First-principles data

tetragonal ScInN$_2$ (P$\bar{4}$m2, tetragonal), -1.2% uniaxial strain parallel to [001] by PET-MAD-S 1.6 (machine-learned potential) → volume per atom 15.1 Å^3/atom